First-principles data

r2SCAN predicts that Hf6In2S [Fm-3m] has a volume of 21.5 Å³ per atom. SevenNet-l3i5 (machine-learned potential) predicts that Ce2CoNiN [P4/mmm] has a volume of 17.4 Å³ per atom. r2SCAN predicts that SrFeN2 [Cmce] has a volume of 13.9 Å³ per atom. PBEsol gives Fe4PdNi7 [P-1] a volume of 11.1 Å³ per atom. PBEsol gives Sc2Nb2BiAs [Cmcm] a volume of 19.8 Å³ per atom. rev-vdW-DF2 gives W2Mo2SeTe7 [Cm] a volume of 25.1 Å³ per atom. PBE0 gives lanthanum lutetium oxide (LaLuO3) [P-6m2] a volume of 20.0 Å³ per atom. r2SCAN predicts that Sc6Al2O [Fm-3m] has a volume of 19.1 Å³ per atom. rVV10 gives AgCu2AsSe4 [Fmm2] a volume of 24.0 Å³ per atom. PBEsol predicts that Al2B4AsP3Sb2 [Cm] has a volume of 16.9 Å³ per atom. PET-OMAD-S (machine-learned potential) gives Hf2Mo3Si4 [P2_1/c] a volume of 15.2 Å³ per atom. r2SCAN predicts that BaPd2P4 [I4/mmm] has a volume of 19.9 Å³ per atom. EAM (force field) predicts that AgCu3 [P4/mmm] has a volume of 13.2 Å³ per atom. HSE06 predicts that CsKLi2TiSe4 [P2] has a volume of 29.7 Å³ per atom. PBEsol predicts that FeCo5Pd [R3m] has a volume of 11.3 Å³ per atom. SevenNet-0 (machine-learned potential) gives Ba2CaTaO6 [C2/m] a volume of 15.9 Å³ per atom. LDA gives ordered WSe1.5Te0.5 [P2/m] a volume of 21.0 Å³ per atom. PBEsol gives Cu3VSSe3 [R3m] a volume of 20.3 Å³ per atom. PBEsol predicts that In5NP2Sb2 [R3m] has a volume of 26.6 Å³ per atom. r2SCAN gives AlB5N6 [C2] a volume of 6.6 Å³ per atom. LDA gives Ti6AlSnC2 [Fm-3m] a volume of 14.1 Å³ per atom. HSE06 gives BiGaSe3 [P2_1/m] a volume of 31.4 Å³ per atom. bond-order (force field) predicts that Zn2CdTe3 [Cmc2_1] has a volume of 29.4 Å³ per atom. PBEsol gives Ag4AlGaB2S8 [C2] (remark: doubtful: it relaxed to a cell whose proportions differ from the given one's by over 8%) a volume of 18.2 Å³ per atom.